When Ge substituting for As (Ge_As) in a sheet of AsP (dopant: Ge, 6.25%) is calculated with hybrid DFT (HSE06), the E_vac − E_CBM is 4.6 eV.